Simulation summary

Q: What does DFT-r2SCAN give for MnCo [Pm-3m, cubic] ((110) in-plane biaxial strain of +3.6%, no out-of-plane cell relaxation)?
A: The mean nearest-neighbour (NN) spacing is 2.490 Å, the minimum distance from Co to its nearest neighbors is 2.490 Å and the distance from cobalt to the furthest atom in its first coordination sphere is 2.549 Å.

Task: estimate the DFT-r2SCAN result for ScNiAs [F-43m, cubic] ((001) in-plane biaxial strain of -1.5%, no out-of-plane cell relaxation).
Answer: mean nearest-neighbour (NN) spacing 2.486 Å, minimum distance from As to its nearest neighbors 2.486 Å and distance from arsenic to the furthest atom in its first coordination sphere 2.486 Å

Q: What does DFT-PBEsol give for LaSc3N4 [P4/mmm, tetragonal] (constrained to the YSc3N4 lattice)?
A: The mean nearest-neighbour (NN) spacing is 2.156 Å and the ⟨dNN⟩ (La site, 6-fold coordination) is 2.348 Å.

Task: estimate the DFT-r2SCAN result for hexagonal WSi2 ((10-10) in-plane biaxial strain of +2%, no out-of-plane cell relaxation).
Answer: mean nearest-neighbour (NN) spacing 2.604 Å, minimum distance from W to its nearest neighbors 2.613 Å and distance from tungsten to the furthest atom in its first coordination sphere 2.708 Å

Task: estimate the DFT-PBEsol result for Ga2AlP2As [P-3m1, trigonal] (constrained to the In2AlP2As lattice).
Answer: mean nearest-neighbour (NN) spacing 2.661 Å and ⟨dNN⟩ (Ga site, 6-fold coordination) 2.725 Å

Q: What does DFT-PBEsol give for In7Zn2 [P-31m] (on the lattice of In7Pb2)?
A: The mean nearest-neighbour (NN) spacing is 3.190 Å and the ⟨dNN⟩ (Zn site, 12-fold coordination) is 3.288 Å.

Q: What does DFT-r2SCAN give for D022 VNi3 ([100]–[001] shear strain: +2.25%)?
A: The mean nearest-neighbour (NN) spacing is 2.466 Å, the minimum distance from Ni to its nearest neighbors is 2.465 Å and the distance from nickel to the furthest atom in its first coordination sphere is 2.523 Å.

Task: estimate the DFT-HSE06 result for LaHS2 [P2_1/m, monoclinic] (uniaxial [100] strain of -3%, laterally clamped).
Answer: mean nearest-neighbour (NN) spacing 2.084 Å, minimum distance from H to its nearest neighbors 1.340 Å and distance from hydrogen to the furthest atom in its first coordination sphere 1.340 Å

Task: estimate the DFT-r2SCAN result for Sr2GeSiN4 [I-4, tetragonal] (constrained to the Ca2GeSiN4 lattice).
Answer: mean nearest-neighbour (NN) spacing 1.924 Å and ⟨dNN⟩ (Sr site, 4-fold coordination) 2.482 Å

Task: estimate the DFT-r2SCAN result for Tl2SnCd2Te4 [C2/m, monoclinic] (constrained to the Tl2SnZn2Te4 lattice).
Answer: mean nearest-neighbour (NN) spacing 2.998 Å and ⟨dNN⟩ (Cd site, 4-fold coordination) 2.859 Å

Q: What does DFT-r2SCAN give for SiO2 [P6322] (+1.12% shear strain between [11-20] and [1-100])?
A: The mean nearest-neighbour (NN) spacing is 1.606 Å, the minimum distance from O to its nearest neighbors is 1.602 Å and the distance from oxygen to the furthest atom in its first coordination sphere is 1.612 Å.

Task: estimate the DFT-r2SCAN result for WNi3In2 [P4/mmm, tetragonal] (constrained to the WNi3Mg2 lattice).
Answer: mean nearest-neighbour (NN) spacing 2.618 Å and ⟨dNN⟩ (In site, 12-fold coordination) 2.687 Å

Q: What does DFT-r2SCAN give for Ir2GaAl [P4/mmm, tetragonal] (constrained to the Co2GaAl lattice)?
A: The mean nearest-neighbour (NN) spacing is 2.448 Å and the ⟨dNN⟩ (Ir site, 8-fold coordination) is 2.453 Å.

Task: estimate the DFT-r2SCAN result for TaMoIr2 [I-4m2, tetragonal] (constrained to the TaFeIr2 lattice).
Answer: mean nearest-neighbour (NN) spacing 2.687 Å and ⟨dNN⟩ (Mo site, 12-fold coordination) 2.745 Å

Task: estimate the DFT-r2SCAN result for WMoRu2 [Cmmm, orthorhombic] (constrained to the WMoPt2 lattice).
Answer: mean nearest-neighbour (NN) spacing 2.712 Å and ⟨dNN⟩ (Ru site, 12-fold coordination) 2.784 Å

Task: estimate the DFT-HSE06 result for Sr2Li2HfSe5 [C2/m] (-1.5% biaxial strain in the (001) plane, other dimensions held).
Answer: mean nearest-neighbour (NN) spacing 2.639 Å, minimum distance from Sr to its nearest neighbors 3.043 Å and distance from strontium to the furthest atom in its first coordination sphere 3.285 Å

Q: What does DFT-r2SCAN give for monoclinic Ba2BiTaO6 (uniaxial [001] strain of +2%, laterally clamped)?
A: The mean nearest-neighbour (NN) spacing is 2.186 Å, the minimum distance from O to its nearest neighbors is 1.998 Å and the distance from oxygen to the furthest atom in its first coordination sphere is 2.007 Å.

Q: What does DFT-r2SCAN give for Lu4Ir2AgAuC2 [I4/mmm, tetragonal] ([100]–[001] shear strain: +3.38%)?
A: The mean nearest-neighbour (NN) spacing is 2.348 Å, the minimum distance from Ag to its nearest neighbors is 3.056 Å and the distance from silver to the furthest atom in its first coordination sphere is 3.429 Å.

Q: What does DFT-r2SCAN give for YPd2As2 [P-3m1, trigonal] (constrained to the YCu2As2 lattice)?
A: The mean nearest-neighbour (NN) spacing is 2.540 Å and the ⟨dNN⟩ (Pd site, 4-fold coordination) is 2.469 Å.

Q: What does DFT-r2SCAN give for YZrTaO6 [P4_2nm, tetragonal] (constrained to the ScZrTaO6 lattice)?
A: The mean nearest-neighbour (NN) spacing is 1.993 Å and the ⟨dNN⟩ (Y site, 6-fold coordination) is 2.189 Å.

Task: estimate the DFT-r2SCAN result for YIn [Pm-3m, cubic] (constrained to the YAg lattice).
Answer: mean nearest-neighbour (NN) spacing 3.139 Å and ⟨dNN⟩ (In site, 8-fold coordination) 3.139 Å

Q: What does DFT-r2SCAN give for In3Al2P2Sb3 [R3m] (+3% biaxial strain in the (0001) plane, other dimensions held)?
A: The mean nearest-neighbour (NN) spacing is 2.625 Å, the minimum distance from In to its nearest neighbors is 2.585 Å and the distance from indium to the furthest atom in its first coordination sphere is 2.874 Å.

Task: estimate the DFT-HSE06 result for LiSc2TaO6 [R3, rhombohedral] ((0001) in-plane biaxial strain of +2.25%, no out-of-plane cell relaxation).
Answer: mean nearest-neighbour (NN) spacing 2.019 Å, minimum distance from Ta to its nearest neighbors 1.933 Å and distance from tantalum to the furthest atom in its first coordination sphere 2.074 Å

Task: estimate the DFT-r2SCAN result for BaSrCdMoO6 [F-43m] (on the lattice of BaSrZnMoO6).
Answer: mean nearest-neighbour (NN) spacing 2.094 Å and ⟨dNN⟩ (Cd site, 6-fold coordination) 2.137 Å